Calculated properties

transition-state theory on ωB97M-V//r²SCAN+rVV10 predicts that the reaction [C8H18O3P]* + Ru(tmm)(CO)3 → [C8H18O3P]Ru(tmm)(CO)2* + CO (Ru(tmm)(CO)3 = tricarbonyl(trimethylenemethane)ruthenium) at a full inhibitor layer of octylphosphonic acid (bound by OctPO3H2 + OH* → PC8H18O3* + H2O; 0.7 per nm²) on methylated a-SiO2 (SiOCH model) with 2.8 Si-CH3 and 1.4 OH per nm² (supercell area 1.45 nm², p_gas = 10 Pa) (remark: not checked against measurements; an unconfirmed saddle; one patch of a glass that a learned potential made; the separated products may be too high; the slab may have a lower form; with estimated vibrations) has a log10 of the net rate per site in s⁻¹ at 150 °C, for this reaction in the absence of competing ones of -15.1, a log10 of the net rate per site in s⁻¹ at 250 °C, for this reaction in the absence of competing ones of -12.4 and a log10 of the net rate per site in s⁻¹ at 350 °C, for this reaction in the absence of competing ones of -10.4.